Crystal, Space group, System, Functional, Remark, Result
Ge, Fd-3m, "C on Ge's site at the 90° Shockley partial, Burgers vector 1/6⟨112⟩, line along ⟨110⟩, glide plane (111), core structure: glide set, with the single-period reconstruction, one defect per 16.1 Å of line", dielectric-dependent r2SCAN hybrid on r2SCAN geometries, the same calculation in r2SCAN missed its lab check in Si; an electronic state is unsure, "dislocation binding energy of the defect with charge 0, positive if attractive 0.84 eV"
SiC, #216, "Sc on Si's site at the Si core of the Lomer edge dislocation, Burgers vector 1/2⟨110⟩, line along ⟨110⟩, glide plane (001), core structure: 5/7 ring, one defect per 12.3 Å of line", r²SCAN, this method missed its lab check in Si; the crystal between the cell's cores is strongly sheared, "defect–dislocation interaction energy, attraction counted as positive, Fermi energy 0.34 eV above the valence band edge 2.20 eV; defect–dislocation interaction energy, attraction counted as positive, Fermi energy 1.66 eV above the valence band edge 2.20 eV"
Si, #227, "interstitial La at the 90° Shockley partial, Burgers vector 1/6⟨112⟩, line along ⟨110⟩, glide plane (111), core structure: glide set, with the single-period reconstruction, one defect per 15.4 Å of line", r²SCAN, "this method missed its lab check; the clean core has a lower form, which was corrected for", "defect–dislocation interaction energy, attraction counted as positive, Fermi energy 0.08 eV above the valence band edge 2.96 eV; defect–dislocation interaction energy, attraction counted as positive, Fermi energy 0.59 eV above the valence band edge 2.64 eV"